Calculated properties

NbZr2HfO8 in Pmm2, no. 25 was studied in PBE, where its ρ equals 7.120 g/cm3, its mean nearest-neighbour (NN) spacing equals 2.066 Å, its unit-cell parameter a equals 3.603 Å, its lattice parameter b equals 3.603 Å, its lattice parameter c equals 10.45 Å and its average distance from the Nb site to its 4 nearest neighbors equals 2.046 Å.
Experiment gives GeS (amorphous) a density of 3.31 g/cm³ (freshly precipitated powder). rock-salt GeS in Fm-3m was studied in PBEsol, where its ρ equals 4.579 g/cm3, its mean nearest-neighbour (NN) spacing equals 2.668 Å, its unit-cell parameter a equals 5.335 Å and its average distance from the S site to its 6 nearest neighbors equals 2.668 Å.
AsIn$_2$P in R3m was studied in PBE, where its ρ equals 4.973 g/cm3, its mean nearest-neighbour (NN) spacing equals 2.608 Å, its unit-cell parameter a equals 4.294 Å, its lattice parameter c equals 21.05 Å and its shortest In nearest-neighbor distance equals 2.584 Å.
CaF$_2$I$_2$Zn in R$\bar{3}$m was studied in PBE, where its ρ equals 3.155 g/cm3, its mean nearest-neighbour (NN) spacing equals 2.262 Å, its unit-cell parameter a equals 5.996 Å, its lattice parameter c equals 20.14 Å and its average distance from the Zn site to its 2 nearest neighbors equals 2.442 Å.
C$_2$Ge$_2$Si$_3$Ta in P3m1 was studied in PBEsol, where its ρ equals 6.364 g/cm3, its mean nearest-neighbour (NN) spacing equals 2.114 Å, its unit-cell parameter a equals 3.083 Å, its lattice parameter c equals 13.78 Å and its average distance from the Ta site to its 10 nearest neighbors equals 2.914 Å.
Experimentally, O3ScY (perovskite, Pnma) has a density of 4.931 g/cm³ (from unit-cell volume). Within PBE, O$_3$ScY in P6$_3$/mmc is found to have a ρ of 4.221 g/cm3, a mean nearest-neighbour (NN) spacing of 2.193 Å, a unit-cell parameter a of 3.601 Å, a lattice parameter c of 12.74 Å and an average distance from the Y site to its 5 nearest neighbors of 2.155 Å.
Within PBEsol, CoPd$_2$Si$_6$ in Immm is found to have a ρ of 5.585 g/cm3, a mean nearest-neighbour (NN) spacing of 2.345 Å, a unit-cell parameter a of 3.891 Å, a lattice parameter b of 5.727 Å, a lattice parameter c of 11.75 Å and an average distance from the Pd site to its 8 nearest neighbors of 2.475 Å.
Within PBEsol, AlAs$_3$GaIn in P3m1 is found to have a ρ of 4.916 g/cm3, a mean nearest-neighbour (NN) spacing of 2.479 Å, a unit-cell parameter a of 4.110 Å, a lattice parameter c of 10.08 Å and an average distance from the As site to its 4 nearest neighbors of 2.519 Å.
Within PBEsol, GePt$_4$Si in P$\bar{6}$m2 is found to have a ρ of 16.32 g/cm3, a mean nearest-neighbour (NN) spacing of 2.529 Å, a unit-cell parameter a of 4.137 Å, a lattice parameter c of 6.048 Å and a first-shell ⟨d⟩ at the Pt site of 2.806 Å.
Within LDA, NiRu in R$\bar{3}$m is found to have a ρ of 11.26 g/cm3, a mean nearest-neighbour (NN) spacing of 2.538 Å, a unit-cell parameter a of 2.571 Å, a lattice parameter c of 12.35 Å and an average distance from the Ru site to its 12 nearest neighbors of 2.555 Å.
Measurements on GeO2 (phase not stated) find a density of 4.228 g/cm³ (given as specific gravity). GeO$_2$ in I4$_1$/amd was studied in PBE, where its ρ equals 5.330 g/cm3, its mean nearest-neighbour (NN) spacing equals 1.892 Å, its unit-cell parameter a equals 3.765 Å, its lattice parameter c equals 9.200 Å and its average distance from the Ge site to its 6 nearest neighbors equals 1.915 Å.
InS$_2$ScTe in Imm2 was studied in PBE, where its ρ equals 3.463 g/cm3, its mean nearest-neighbour (NN) spacing equals 2.541 Å, its unit-cell parameter a equals 7.671 Å, its lattice parameter b equals 7.887 Å, its lattice parameter c equals 11.14 Å and its average distance from the Sc site to its 4 nearest neighbors equals 2.551 Å.